Simulation summary

Task: estimate the HISS result for an O vacancy near the interface of amorphous Al2O3 on monolayer WSe2 (4.3 Å into the amorphous Al2O3 from interface 2, at a site bonded to 3 Al) (remark: one site in one model; a metastable level in HSE06; the same calculation in HSE06 missed its lab check).
Answer: E$_{t}$ − E$_{V}$ (+1/0, ML WSe$_{2}$) 1.42 eV